Computed values

Formula	Symmetry	System	Method	Result
Ca$_2$Sc$_2$Sb$_2$P(100)	I4/mmm, #139	7.2 Å film	r2SCAN meta-GGA	average DOS within approximately ±0.2 eV of the Fermi level 0.641 states/eV per atom
YCuSb$_2$(100)	P4/nmm, #129	10.6 Å film	HSE06 hybrid DFT	average DOS within approximately ±0.2 eV of the Fermi level 0.253 states/eV per atom
Ag$_2$CuSbTe$_4$	I-42m, #121	-	DFT (PBEsol)	average DOS within approximately ±0.2 eV of the Fermi level 0.441 states/eV per atom; G$_{VRH}$ 10.92 GPa; Hill-averaged Young's modulus 30.57 GPa; elastic stiffness constant C$_{11}$ 61.59 GPa; elastic stiffness constant C$_{12}$ 44.90 GPa; elastic stiffness constant C$_{13}$ 45.90 GPa
Y$_3$NiGa$_3$Sn$_2$(10-10)	P-62m, #189	12.4 Å film	HSE03	average DOS within approximately ±0.2 eV of the Fermi level 0.409 states/eV per atom